DFT results

At the SOGGA level, a Ba4SSe3(11-20) slab (space group R-3m) (4.6 Å film) (remark: doubtful: it includes the strain energy of another functional's geometry) shows a surface energy of 0.53 J/m2.
At the DFT-r2SCAN level, a Sr3AsSb(1 0 0) slab (space group Pmmn) (9.5 Å film) shows a surface energy of 0.81 J/m2.
At the DFT-HSE06 level, a LaPt(1 1 0) slab (space group Fm-3m) (12.6 Å film) (remark: doubtful: it includes the strain energy of another functional's geometry) shows a surface energy of 1.00 J/m2.
At the mBEEF level, a BaPd2Ga(10-10) slab (space group P63/mmc) (7.6 Å film) (remark: doubtful: it includes the strain energy of another functional's geometry) shows a surface energy of 0.97 J/m2.
According to CHGNet 0.3.0 (machine-learned potential), a CeAl(1 1 0) slab (space group Cmcm) (8.6 Å film) has a surface energy of 0.71 J/m2.
According to PET-MAD-S 1.6 (machine-learned potential), the (11-20) surface of Rb2HfF6 (space group P-3m1) (12.2 Å film) has a surface energy of 0.37 J/m2.
At the DFT-r2SCAN level, a CaMg2Ir(1 0 0) slab (space group Cmcm) (10.6 Å film) shows a surface energy of 1.08 J/m2.
At the DFT-r2SCAN level, a MgTi4N5(0 0 1) slab (space group Immm) (22.4 Å film) shows a surface energy of 3.14 J/m2.
At the PET-OMAD-S (machine-learned potential) level, a Sr3AuIn3Ge2(10-10) slab (space group P-62m) (6.5 Å film) shows a surface energy of 0.79 J/m2.
At the DFT (LDA) level, a Rb2NaRhCl6(10-10) slab (space group P-3m1) (12.0 Å film) (remark: doubtful: it includes the strain energy of another functional's geometry) shows a surface energy of 0.15 J/m2.
At the DFT-r2SCAN level, a Sn2Ge3Te5(0 1 0) slab (space group Cm) (6.4 Å film) (remark: doubtful: it includes the strain energy of another functional's geometry) shows a surface energy of 0.34 J/m2.
According to DFT-PBEsol, a Hg3ZnTe4(11-20) slab (space group R3m) (9.1 Å film) has a surface energy of 0.17 J/m2.